First-principles data

Task: estimate the r2SCAN+rVV10 result for an isolated Pd adatom at the A step of stepped Ni(111) (square microfacet) (remark: this method missed its lab check on barriers).
Answer: hopping barrier on the upper terrace 0.100 eV, hopping barrier along the step's foot 0.459 eV, barrier for descending the step by a hop, from its upper edge 0.725 eV, Ehrlich-Schwoebel barrier by a hop (descent saddle less terrace saddle) 0.661 eV, barrier for descending the step by exchange, from its upper edge 0.396 eV and Ehrlich-Schwoebel barrier by exchange (descent saddle less terrace saddle) 0.332 eV